Calculations on an O atom (bonded to 2 Ga and 1 Zn; 3.70 Å from the defect) at interstitial H (charge +1; as a hydroxyl; nearest metals Ga at 2.4 Å, Zn at 2.5 Å, Zn at 2.5 Å, Ga at 2.6 Å and Ga at 2.8 Å) in amorphous Ga-Zn oxide (Ga:Zn = 5:1) with r²SCAN (remark: not checked against measurements; a learned potential made the glass; without the cell's charged background, about 0.2 eV higher per unit of positive charge; with the core hole its sign may differ) yield an initial-state O 1s binding-energy shift (relative to its element's mean in the defect-free film) of 0.34 eV and an initial-state O 1s binding-energy shift (relative to the same atom without the defect) of 0.19 eV.
With optB86b-vdW, we obtain for bilayer α-In2Se3-type Al2Se3 with both fourfold sides at the interface, sliding from AcBbA BcCaB to AcBbA CaAbC stacking (stacking listed bottom to top, anions in uppercase) (remark: the same calculation in r2SCAN+rVV10 missed its lab check; sensitive to the choice of valence shells) a width of a shear domain wall (Frenkel-Kontorova model) of 4.70 nm.
Calculations on the gas-phase dissociative ionization e⁻ + SbCl3(OMe2) → SbCl2(OMe2)⁺ + Cl + 2 e⁻ with PBE0-D3(BJ)//ωB97X-D3(BJ) (remark: not checked against measurements) yield a thermochemical threshold energy at 0 K of 10.12 eV.
With RPBE//rev-vdW-DF2, we obtain for the reaction Rh(hfac)(CO)2* + O* → Rh(CF3C(O)CC(CF3)O)(CO)2* + OH* on Rh(100) (hfac: hexafluoroacetylacetonate) (remark: the barrier may be too low, as DFT didn't follow the whole path) an activation barrier from the separately adsorbed reactants of 1.24 eV.